Computed values

AgRh₄Ti₅ (P4/mmm)
functional: DFT (PBEsol)
near-Fermi-level density of states (DOS, window half-width ≈ 0.2 eV): 1.220 states/eV per atom
G_Hill: 52.85 GPa
modulus of elasticity (Hill average): 144.6 GPa
C11: 261.6 GPa
C12: 131.7 GPa
C13: 154.7 GPa

AlCaCu (P-6m2)
functional: LDA (VWN)
near-Fermi-level density of states (DOS, window half-width ≈ 0.2 eV): 0.629 states/eV per atom
average v_F: 6.291 10⁵ m/s

MoZn₃ (P4/mmm)
functional: DFT (PBEsol)
near-Fermi-level density of states (DOS, window half-width ≈ 0.2 eV): 0.468 states/eV per atom
average v_F: 5.225 10⁵ m/s
direction-averaged ω_p: 6.142 eV
ω_p (basal plane): 6.501 eV
intraband plasma frequency ω_p (E ∥ c): 5.350 eV
directionally averaged resistivity–mean free path product: 8.827 10⁻¹⁶ Ω m²

PdV (Pmma), -0.75% uniaxial strain parallel to [100]
functional: DFT (PBEsol)
near-Fermi-level density of states (DOS, window half-width ≈ 0.2 eV): 1.207 states/eV per atom
average v_F: 2.745 10⁵ m/s
energy relative to the unstrained structure: 0.621 meV per atom
σ (uniaxial, tension positive): -2.168 GPa

WZn₇ (Fm-3m)
functional: hybrid DFT (HSE06)
near-Fermi-level density of states (DOS, window half-width ≈ 0.2 eV): 0.226 states/eV per atom

BaCa₃Pd (Pm-3m)
functional: hybrid DFT (HSE06)
remark: doubtful
near-Fermi-level density of states (DOS, window half-width ≈ 0.2 eV): 0.643 states/eV per atom

CuGaMg (P-62m)
functional: hybrid DFT (HSE06)
near-Fermi-level density of states (DOS, window half-width ≈ 0.2 eV): 0.259 states/eV per atom

CuIrTi (Cmcm), at the lattice parameters of TiCoCu
functional: DFT (PBEsol)
near-Fermi-level density of states (DOS, window half-width ≈ 0.2 eV): 0.449 states/eV per atom

Hf2V3Rh (R-3m)
functional: DFT (LDA)
near-Fermi-level density of states (DOS, window half-width ≈ 0.2 eV): 0.739 states/eV per atom

monteponite (CdO), +1.6% biaxial strain parallel to (001), zero out-of-plane strain
functional: DFT (r2SCAN)
near-Fermi-level density of states (DOS, window half-width ≈ 0.2 eV): 0.052 states/eV per atom
energy relative to the unstrained structure: 6.497 meV per atom
half-trace of the in-plane stress tensor (compression negative): 4.760 GPa

Mo₇Rh (P4/mmm)
functional: HISS
near-Fermi-level density of states (DOS, window half-width ≈ 0.2 eV): 0.810 states/eV per atom

Al₃CuFe₂ (P4/mmm), -0.75% uniaxial strain parallel to [110]
functional: DFT (LDA)
near-Fermi-level density of states (DOS, window half-width ≈ 0.2 eV): 0.852 states/eV per atom
spin polarization around the Fermi energy: -11.98 %
largest local magnetic moment (spin contribution): 0.103 Bohr magnetons

Ge₂PbSi₅ (P3m1)
functional: DFT (r2SCAN)
near-Fermi-level density of states (DOS, window half-width ≈ 0.2 eV): 0.180 states/eV per atom

Al₄NbTi₃ (Pm)
functional: HSE12+SOC
near-Fermi-level density of states (DOS, window half-width ≈ 0.2 eV): 0.310 states/eV per atom

GaLi₂Mg (Fm-3m)
functional: vdW-DF-cx
near-Fermi-level density of states (DOS, window half-width ≈ 0.2 eV): 0.310 states/eV per atom
average v_F: 9.515 10⁵ m/s
G_Hill: 20.58 GPa
modulus of elasticity (Hill average): 50.38 GPa
C11: 38.56 GPa
C12: 26.39 GPa

CdNbPt₂ (P4/mmm)
functional: DFT (LDA)
near-Fermi-level density of states (DOS, window half-width ≈ 0.2 eV): 0.393 states/eV per atom
G_Hill: 87.58 GPa
modulus of elasticity (Hill average): 231.1 GPa
C11: 363.2 GPa
C12: 111.8 GPa
C13: 165.2 GPa

Mo₃Ta₂Ti (Cmm2)
functional: DFT (LDA)
near-Fermi-level density of states (DOS, window half-width ≈ 0.2 eV): 0.990 states/eV per atom

AlCuIr₂ (P4/mmm)
functional: hybrid DFT (HSE06)
near-Fermi-level density of states (DOS, window half-width ≈ 0.2 eV): 0.678 states/eV per atom
average v_F: 4.091 10⁵ m/s

ordered Hf₁.₅Zr₀.₅Rh (P4/mmm)
functional: DFT (r2SCAN)
near-Fermi-level density of states (DOS, window half-width ≈ 0.2 eV): 0.728 states/eV per atom
direction-averaged ω_p: 4.254 eV
ω_p (basal plane): 4.716 eV
intraband plasma frequency ω_p (E ∥ c): 3.131 eV
directionally averaged resistivity–mean free path product: 12.82 10⁻¹⁶ Ω m²
product of resistivity and electron mean free path in the ab plane: 10.56 10⁻¹⁶ Ω m²

ordered Ga₀.₂₅In₀.₇₅As (P2/m), at 3 GPa
functional: DFT (PBEsol)
near-Fermi-level density of states (DOS, window half-width ≈ 0.2 eV): 0.385 states/eV per atom

Rh₂Sc₃Zn (P4/mmm)
functional: DFT (r2SCAN)
near-Fermi-level density of states (DOS, window half-width ≈ 0.2 eV): 0.417 states/eV per atom
G_Hill: 53.79 GPa
modulus of elasticity (Hill average): 139.8 GPa
C11: 191.2 GPa
C12: 88.13 GPa
C13: 83.58 GPa

GaHgSSe (R3m)
functional: r²SCAN+D3(BJ)
near-Fermi-level density of states (DOS, window half-width ≈ 0.2 eV): 0.555 states/eV per atom

Pb2CGe (I-42d)
functional: DFT (PBEsol)
near-Fermi-level density of states (DOS, window half-width ≈ 0.2 eV): 0.117 states/eV per atom

V₂W (Fd-3m)
functional: DFT (LDA)
near-Fermi-level density of states (DOS, window half-width ≈ 0.2 eV): 0.561 states/eV per atom

AuMg2GaO4 (I-42m), on the lattice of AgMg2GaO4
functional: DFT (LDA)
near-Fermi-level density of states (DOS, window half-width ≈ 0.2 eV): 0.145 states/eV per atom

InPdSc (Cmcm)
functional: HSE12
near-Fermi-level density of states (DOS, window half-width ≈ 0.2 eV): 0.349 states/eV per atom

MgN₂Ti (I4₁/amd), at the lattice parameters of MgTaN₂
functional: DFT (LDA)
near-Fermi-level density of states (DOS, window half-width ≈ 0.2 eV): 0.029 states/eV per atom

InRuZr₂ (P4/mmm)
functional: hybrid DFT (HSE06)
near-Fermi-level density of states (DOS, window half-width ≈ 0.2 eV): 0.608 states/eV per atom
average v_F: 3.297 10⁵ m/s

As₂BaMoRu (I-4m2)
functional: optB86b-vdW
near-Fermi-level density of states (DOS, window half-width ≈ 0.2 eV): 0.983 states/eV per atom

CdO₆PtSn₂ (Cmmm), +0.75% uniaxial strain parallel to [001]
functional: r²SCAN+SOC
near-Fermi-level density of states (DOS, window half-width ≈ 0.2 eV): 0.067 states/eV per atom

NiS₂ (P-3m1), at the lattice parameters of NiSe₂
functional: rVV10
near-Fermi-level density of states (DOS, window half-width ≈ 0.2 eV): 0.564 states/eV per atom
average v_F: 3.026 10⁵ m/s

h-Al₂Ti
functional: HSE03
near-Fermi-level density of states (DOS, window half-width ≈ 0.2 eV): 0.322 states/eV per atom